Computed values

Formula	Space group	Case	Theory	Remark	Result
amorphous In-Zn oxide (In:Zn = 1:3)	-	In atom (neighbours O at 2.03, 2.10, 2.14, 2.19 and 2.24 Å; nearest metal Zn at 2.90 Å), defect-free, quenched sample 3	r2SCAN ΔSCF	not checked against measurements; a learned potential made the glass	indium 3d core-level binding energy minus its mean value in the film without defects 0.01 eV
wurtzite GaN with oxygen substituted on 6.25% of anion sites and a compensating cation-vacancy concentration of 2.08% of cation sites	-	stress-free, Ga47N45O3 cell, uniform polarization reversal through the layered hexagonal structure	LDA	-	spontaneous polarisation along c, taken as half the switched charge 132.2 μC/cm2
amorphous HfO2 film surface with an areal OH density of 6.7/nm²	-	reaction [C4H9S]* + Ru(EtCp)2 → EtCp* + [C4H9S]Ru(EtCp) (Ru(EtCp)2 = bis(ethylcyclopentadienyl)ruthenium) at a full inhibitor layer of butanethiol (bound by BuSH + OH* → C4H9S* + H2O; 3.3 per nm²), less one molecule per cell,, 1.19 nm² cell, gas at 10 Pa	transition-state theory on ωB97M-V//r2SCAN+rVV10	not checked against measurements; a lower path may exist; from a constrained structure, not a true saddle; one patch of a glass that a learned potential made; the constraint may raise the top; the separated products may be too high; the true top may be higher; with estimated vibrations	log10(r_net / s⁻¹) per site at 150 °C, competing reactions neglected -36.6; log10(r_net / s⁻¹) per site at 250 °C, competing reactions neglected -30.0; log10(r_net / s⁻¹) per site at 350 °C, competing reactions neglected -25.4
Mg2BaSi2	I4/mmm	r2SCAN structure	PBEsol	-	ρ₀λ product along a (constant mean free path approximation) 42.1 ×10⁻¹⁶ Ω m²; (ρ₀λ)_c, constant mean free path 42.3 ×10⁻¹⁶ Ω m²; resistivity-mean free path product ρλ in the constant-λ approximation (from the orientationally averaged conductivity) 42.2 ×10⁻¹⁶ Ω m²
reaction AlH3(N(CH3)3)* → AlH2(N(CH3)3)* + H* on Al/Ni-terminated NiAl(110) precovered with 3.2 CH2CHCH2 per nm²	-	0.94 nm² cell	harmonic transition-state theory on r2SCAN+rVV10//rev-vdW-DF2	the same calculation in rev-vdW-DF2 missed its lab check on clean surfaces' barriers; may be too fast, as any rise to the separated fragments isn't counted	log10 of the rate constant of the forward reaction in s⁻¹ at 200 °C 11.7; log10 of the rate constant of the forward reaction in s⁻¹ at 300 °C 11.9; log10 of the rate constant of the forward reaction in s⁻¹ at 400 °C 12.1; base-10 logarithm of the reaction probability per incident gas molecule at 300 °C, if not blocked by the layer 0.0
the reaction CH3CH2NHCH3* → CH3CHNHCH3* + H* on Ir(111)	-	-	harmonic transition-state theory on r2SCAN+rVV10//rev-vdW-DF2	the same calculation in rev-vdW-DF2 missed its lab check on barriers	log10 of the rate constant of the forward reaction in s⁻¹ at 200 °C 6.9; log10 of the rate constant of the forward reaction in s⁻¹ at 300 °C 8.0; log10 of the rate constant of the forward reaction in s⁻¹ at 400 °C 8.7; base-10 logarithm of the per-site reverse rate constant in s⁻¹ at 300 °C and unit coverages 3.6; log10 of the reactive sticking probability at 300 °C 0.0
H interstitial in amorphous In-Ga-Zn-O (In:Ga:Zn = 2:2:1)	-	168-atom sample no. 3	HSE06 + transition-state theory with r2SCAN prefactors	a learned potential made the glass; the activation energy is too high, to judge by measurements	activation energy of the defect diffusion coefficient, charge +1, 100–400 °C 1.22 eV; lg(D_0 / cm² s⁻¹), charge state +1, Arrhenius fit over 100–400 °C -1.9
4H-carborundum	-	Os_{Si} center, on the quasi-cubic site of Si, net spin 1 μB at charge +1 and 0 μB at charge 0, in a metastable form at charge 0	DD-r2SCAN	such values missed their lab check	relaxation energy in charge state +1, from the equilibrium geometry of charge state 0 0.25 eV; Huang–Rhys factor in charge state +1, starting from the geometry of charge state 0 3.1; accepting-mode phonon energy ħΩ for charge state +1, along the +1/0 configuration coordinate 68 meV; relaxation energy in charge state 0, from the equilibrium geometry of charge state +1 0.25 eV; Huang–Rhys factor in charge state 0, starting from the geometry of charge state +1 3.0; accepting-mode phonon energy ħΩ for charge state 0, along the +1/0 configuration coordinate 68 meV
atomic Cl adsorbed on bare monoclinic WO3(001)	-	coverage 0.92 per nm²	RPBE-D3//r2SCAN+rVV10	not checked against measurements	adsorption energy E_ads (negative = exothermic) -0.36 eV; adsorption energy relative to ½ Cl2 0.93 eV
non-crystalline In–Ga–Zn oxide with [In]:[Ga]:[Zn] = 2:1:1	-	O atom (bonded to 1 In, 1 Ga and 2 Zn; 3.27 Å from the defect) at an O vacancy (charge 0; the missing O was bonded to 1 In, 1 Ga and 1 Zn; nearest metals Ga at 1.5 Å, In at 1.9 Å, Zn at 2.5 Å, Ga at 3.4 Å and Zn at 3.5 Å)	r2SCAN	such values missed their lab check; a learned potential made the glass	NQCC C_Q for ¹⁷O 3.68 MHz; asymmetry parameter η of the electric field gradient tensor 0.63
non-crystalline In–Ga–Zn oxide with [In]:[Ga]:[Zn] = 5:1:6	-	O atom (neighbours In at 2.08 Å (which has 5 O), Ga at 2.09 Å (5 O), In at 2.12 Å (5 O), Zn at 2.14 Å (5 O)), defect-free, quenched sample 4, 1 eV broadening, energy scale calibrated to ZnO's measured peak	r2SCAN with half a core hole	such values missed their lab check; a learned potential made the glass	X-ray absorption onset E_onset at the O K edge (0.25 Mb criterion) 531.97 eV; O K-edge XAS centroid (528–548 eV) 538.63 eV; E_peak (O K-edge XAS, peak 1 of 3) 535.4 eV; energy of the 2nd of 3 maxima in the oxygen K-edge X-ray absorption spectrum 539.7 eV; O K-edge absorption peak energy (3rd of 3 peaks) 544.1 eV
gas-phase reaction SiCl3(NEtMe) → SiHCl3 + MeN=CHMe	-	-	transition-state theory on PBE0-D3(BJ)	not checked against measurements	decadic logarithm of k∞ in s⁻¹ at a temperature of 200 °C -17.6; decadic logarithm of k∞ in s⁻¹ at a temperature of 300 °C -12.2; decadic logarithm of k∞ in s⁻¹ at a temperature of 400 °C -8.4